Computed values

We ran rev-vdW-DF2 on the band of the O-H stretch of weakly hydrogen-bonded OH bonded to Hf and two La (one mode per cell) at the reacting site before the step O-H* + O-HfCl3* → (O)2HfCl2* + HCl (earlier: HfCl4 binds at O-H and loses Cl as HCl) on hydroxyl-terminated hexagonal La2O3(0001) with a surface OH density of 10.0 nm⁻² (supercell cross-section 1.2 nm²) (remark: such values missed their lab check in r2SCAN+rVV10; one of several forms of this termination) and found that its ω_harm is 3561 cm⁻¹.
When Be on Ga's site next to interstitial F in wurtzite GaN in P63mc (charge 0, C1 symmetry, local vibrational mode: the highest of 5) is calculated with RPBE at r2SCAN's lattice (remark: may lie within the host's longitudinal optical band), the harmonic vibrational wavenumber is 752 cm⁻¹.
We ran rev-vdW-DF2 on the band of the Hf-Cl stretch of Cl bonded to Hf (one mode per cell) at the reacting site after the step HfCl4 → HfCl3* + Cl* on bare rutile SnO2(110) (1.3 nm² cell) (remark: such values missed their lab check in r2SCAN+rVV10; the product may have lower forms) and found that its ω_harm is 393 cm⁻¹.
When the band of the Si-O stretch of OH bonded to Si (mixed with the bend of OH bonded to Si; motion of the slab's own bonds; the lower in wavenumber of 2 such; 2 modes per cell) at the reacting site after the step O-HfBr3* + H2O → O-HfBr2(OH)* + HBr (earlier: HfBr4 binds at O-H and loses Br as HBr) on Q³ α-cristobalite SiO2(101) surface (4.9 SiOH nm⁻²) (supercell cross-section 1.6 nm²) is calculated with r2SCAN+rVV10 (remark: such values missed their lab check in r2SCAN+rVV10; the product may have lower forms), the intensity-weighted mean harmonic frequency is 899 cm⁻¹ and the harmonic wavenumber with deuterium substituted for hydrogen is 848 cm⁻¹.
When the band of the bend of OH bonded to two Zn (the lower in wavenumber of 2 such; one mode per cell) at the reacting site after the step O-H* + MoO2Cl2 → O-MoO2Cl* + HCl on amorphous InGaZnO4 with 6.9 OH/nm² (supercell cross-section 1.2 nm²) is calculated with r2SCAN+rVV10 (remark: such values missed their lab check in r2SCAN+rVV10; one small patch, and a learned potential made the glass; the product may have lower forms), the ω_harm is 616 cm⁻¹ and the harmonic wavenumber with deuterium substituted for hydrogen is 453 cm⁻¹.
When a substitutional indium dopant paired with a substitutional phosphorus dopant in α-Ge (at the measured lattice, charge 0, C3v symmetry, local vibrational mode: the 2nd highest of 2) is calculated with HSE06 hybrid DFT, the harmonic vibrational frequency (64-site supercell, single k-point) is 346 cm⁻¹.
We ran r2SCAN meta-GGA on interstitial hydrogen in tetragonal SrTiO3 (charge +1, C1 but nearly C2v symmetry, local vibrational mode: the 2nd highest of 2, a bend or wag of H across its bond to O) (remark: the perfect host has unstable modes in r2SCAN) and found that its harmonic vibrational wavenumber is 957 cm⁻¹.
We ran PBEsol at r2SCAN's lattice on B on Al's site next to interstitial N in wurtzite AlN in P63mc (charge -1, Cs symmetry, local vibrational mode: the highest of 3, shared by the defect's N and B) and found that its harmonic vibrational wavenumber is 1183 cm⁻¹.
When antisite carbon on the silicon sublattice paired with carbon-site fluorine in 4H-SiC in P63mc (4H polytype, charge +2, Cs symmetry, local vibrational mode: the 2nd highest of 3, mostly of atoms other than the defect's C and F, in a phonon gap) is calculated with r2SCAN meta-GGA (remark: its lab check passed, but had no case like this), the harmonic vibrational wavenumber is 690 cm⁻¹.
When zirconium-site niobium paired with interstitial hydrogen in m-ZrO2 (charge +1, C1 symmetry, local vibrational mode: the 2nd highest of 2, a bend or wag of H across its bond to O) is calculated with RPBE at r2SCAN's lattice, the harmonic vibrational wavenumber is 919 cm⁻¹.
When the band of the bend of OH bonded to two Al (mixed with the rock of CH3 bonded to Al; the 4th highest in wavenumber of 4 such; one mode per cell) at the reacting site after the step O-SiMe3* + AlMe3 → O-AlMe2* + SiMe4 (earlier: SiMe3(NMe2) binds at O-H and loses NMe2 as HNMe2) on hydroxylated α-Al2O3(0001), with 15.3 bridging OH per nm² (1.4 nm² cell) is calculated with rev-vdW-DF2 (remark: such values missed their lab check in r2SCAN+rVV10; the product may have lower forms; less sure, as it couples to atoms that were held), the ω_harm is 643 cm⁻¹.
When N on O's site next to Y on Zr's site in HfZrO4 in Pc (polar orthorhombic phase, Hf and Zr in alternate (001) planes, charge +2, at a 3-fold site of O, C1 symmetry, local vibrational mode: the only one) is calculated with PBEsol at r2SCAN's lattice (remark: its lab check passed, but had no case like this; the structure may be metastable in r2SCAN), the harmonic vibrational wavenumber is 937 cm⁻¹.
When oxygen-site carbon in ferroelectric orthorhombic HfO2 (charge +1, at a 4-fold site of O, C1 symmetry, local vibrational mode: the only one, mainly a stretch of O-C) is calculated with r2SCAN meta-GGA (remark: its lab check passed, but had no case like this), the harmonic vibrational wavenumber is 909 cm⁻¹, the harmonic frequency with ¹³C substituted for ¹²C at the defect C atom is 887 cm⁻¹ and the harmonic vibrational frequency with ¹⁸O substituted for ¹⁶O at an O site 1.46 Å from the defect C atom is 892 cm⁻¹.
When the band of the C-H stretch of CH3 bonded to Si (mixed with the antisymmetric C-H stretch of CH3 bonded to N; one mode per cell) at the reacting site after the step SiMe3(NMe2) → SiMe3* + NMe2* on clean β-Ga2O3(010) surface (supercell cross-section 1.4 nm²) is calculated with rev-vdW-DF2 (remark: such values missed their lab check in r2SCAN+rVV10; the product may have lower forms), the ω_harm is 2970 cm⁻¹.
We ran rev-vdW-DF2 on the band of the Al-Cl stretch of Cl bonded to Al (one mode per cell) at the reacting site after the step AlCl3 → AlCl2* + Cl* on clean Ir(111) (supercell cross-section 1.0 nm²) (remark: such values missed their lab check in r2SCAN+rVV10; the product may have lower forms) and found that its ω_harm is 548 cm⁻¹.
We ran r2SCAN+rVV10 on the band of the C-C stretch of CH bonded to two C and Ru (the lower in wavenumber of 2 such; one mode per cell) at the reacting site after the step RuCp2 → Ru(C5H5)* + C5H5* on bare Cu(111) (0.9 nm² cell) (remark: such values missed their lab check in r2SCAN+rVV10; the product may have lower forms) and found that its ω_harm is 1118 cm⁻¹ and its harmonic wavenumber with deuterium substituted for hydrogen is 1062 cm⁻¹.